Calculated properties

1. Ir7Ru (Fm-3m): MS2 volume per atom 13.9 Å^3/atom
2. AgPtZrMg (F-43m): TM volume per atom 17.7 Å^3/atom
3. FeLiI4 (I-4): GGA-PBEsol (remark: not the ground state) volume per atom 37.1 Å^3/atom
4. YHfTiIr2 (F222): optB88-vdW volume per atom 20.5 Å^3/atom
5. Sc2SiTe (R-3m), ε_biax = -1% in the (10-10) plane: GGA-PBEsol volume per atom 21.9 Å^3/atom
6. IrMo2Si3 (P4/mmm), ε_biax = +3% in the (110) plane: HSE03 volume per atom 13.7 Å^3/atom
7. AlB2-type Ga2Ba: r2SCAN+D3(BJ) volume per atom 28.3 Å^3/atom
8. γ-Nb4N3 (I4/mmm): GGA-PBEsol volume per atom 11.7 Å^3/atom